First-principles data

At the r2SCAN+rVV10 level, MoOF4 adsorbed on a full inhibitor layer of bis(dimethylamino)dimethylsilane (bound by SiMe2(NMe2)2 + H* → SiC4H12N* + C2H7N; 1.8 per nm²) on amorphous Al2O3 with 7.2×10¹⁴ OH/cm² (surface cell area 1.11 nm²) (remark: one patch of a glass that a learned potential made; the slab has a lower form) shows a minimum interatomic distance between F of the adsorbed molecule and H of the substrate surface of 2.10 Å, a minimum interatomic distance between O of the adsorbed molecule and H of the substrate surface of 2.04 Å, a minimum interatomic distance between Mo of the adsorbed molecule and O of the substrate surface of 2.04 Å, a z(Mo, precursor) − z(top heavy atom, undisturbed layer) of -1.7 Å and a net Bader charge of the adsorbed molecule of -0.33 e.